Computed values

DFT (r2SCAN) run on orthorhombic Mg₂HfPd₃ (Cmmm) finished: Fermi-level density of states g(EF) in the presence of SOC = 0.40 per eV per atom
DFT (r2SCAN) run on Y6As3P2S (C2/m) finished: density of states at the Fermi energy = 0.16 per eV per atom
DFT (r2SCAN) run on Y3InO (I4/mmm) finished: plasma frequency = 2.14 eV, root-mean-square Fermi velocity = 2.68 ×10⁵ m/s, ρ0 × λ = 31.3 ×10⁻¹⁶ Ω m², lowest plasma frequency ωp = 1.72 eV, ωp,max = 2.32 eV, best-axis ρλ = 26.9 ×10⁻¹⁶ Ω m²
r²SCAN+U run on CaTiO(PO4) (C2/c) finished: average volume per atom = 11.8 Å3/atom
DFT (r2SCAN) run on Ti3Ag (P4/nmm) finished: Ti 3d electron count per atom (filled states) = 2.9, DOS-weighted average of E − EF over occupied Ti 3d states = -1.20 eV, Ag 4d electron count per atom (filled states) = 9.8, DOS-weighted average of E − EF over occupied Ag 4d states = -5.06 eV
r²SCAN+rVV10 run on triclinic C₁₆H₄₀As₂N₂Se₆ (P1̄) finished: Vzz at the As nucleus = -18.2 ×10²¹ V/m², EFG asymmetry (As) = 0.20, magnitude of the As quadrupole coupling constant = 137 MHz, highest As NQR frequency = 68.8 MHz, Vzz at the N nucleus = 0.177 ×10²¹ V/m², EFG asymmetry (N) = 0.91
r²SCAN+rVV10 run on orthorhombic Sr₃GeSe₄ (Pmm2) finished: shear modulus G = 26.4 GPa, Young's modulus = 66.4 GPa, Poisson's ratio (μ) = 0.26, theoretical density = 4.66 g/cm³, B = 45.6 GPa, elastic anisotropy index Aᵁ = 1.1
r²SCAN+U run on Tl2GaPuBr6 (P21/c) finished: mean Tl Bader volume = 33.1 Å3, mean Ga Bader volume = 24.3 Å3, mean Pu Bader volume = 21.4 Å3, mean Br Bader volume = 40.1 Å3
DFT (r2SCAN) run on tetragonal YMg₄Ag₅ (P4/mmm) finished: Y 4d electron count per atom (filled states) = 2.3, DOS-weighted average of E − EF over occupied Y 4d states = -1.84 eV, Ag 4d electron count per atom (filled states) = 9.9, DOS-weighted average of E − EF over occupied Ag 4d states = -5.28 eV
DFT (r2SCAN) run on tetragonal Pt₉Al₂Sb (P4/mmm) finished: ε1 at 633 nm = 13, imaginary relative permittivity (2nk) at 633 nm = 41
DFT (r2SCAN) run on Pt2ZrSi (Cmcm) finished: average net Bader charge per Pt atom = -1.27 e, average net Bader charge per Zr atom = 1.84 e, average net Bader charge per Si atom = 0.70 e
DFT (r2SCAN) run on orthorhombic BaIn₅ (Cmmm) finished: PDOS(EF) of barium 5d orbitals per eV per atom of Ba = 0.46, PDOS(EF) of indium 5s orbitals per eV per atom of In = 0.069, PDOS(EF) of indium 5p orbitals per eV per atom of In = 0.32